DFT results

Crystal  Space group  Case  Functional  Remark  Residual electrical resistivity [μΩ·cm]  Specific residual resistivity of the defects ρ0/c [μΩ cm per % of sites]
RuAl  Pm-3m  randomly placed In atoms on Ru sites, 2.8 per 100 lattice sites, or 6% of the Ru sites, atoms at rest, averaged over directions  r2SCAN + Kubo-Greenwood on PBEsol geometries  -  20.0  7.1
yttrium monosilicide  Cmcm, #63  Si lattice sites left vacant at random, 6.2 defects per 100 total sites or 12% of Si sites, initial moments parallel, no phonons, isotropic average, spin-up and spin-down conductivities summed  LDA + Kubo-Greenwood on PBEsol geometries  spin mixing could raise it; relaxed without spin  137  22
iridium  Fm-3m, #225  randomly distributed substitutional Hf on Ir sites, c = 12.0/100 per lattice site, no phonons, direction-averaged  r2SCAN + Kubo-Greenwood on PBEsol geometries  spin-orbit coupling, which is left out, would probably raise it  46.4  3.9
lanthanum disilicide  I41/amd, #141  randomly distributed substitutional La on Si sites, 9% of Si sites, equivalent to 6.2 per 100 total lattice sites, no thermal vibrations, isotropic average  LDA + Kubo-Greenwood on PBEsol geometries  from only two cells; the lattice partly rebuilt itself on relaxing; a cell changed shape, which a film might not allow  104  17